Calculated properties

[EAM (force field)] AgCu9 in P4/m, No. 83: minimum optical phonon frequency ω_min at the Γ point (imaginary modes negative) = 107.0 cm⁻¹
[DFT-PBEsol] LaPt2PdSi2 in P-3m1, No. 164: minimum optical phonon frequency ω_min at the Γ point (imaginary modes negative) = 90.68 cm⁻¹
[DFT-PBEsol] LaAu2In in P63/mmc: minimum optical phonon frequency ω_min at the Γ point (imaginary modes negative) = 35.05 cm⁻¹
[PET-OMat-S (machine-learned potential)] BaCuCoF6 in C2, No. 5: minimum optical phonon frequency ω_min at the Γ point (imaginary modes negative) = 76.78 cm⁻¹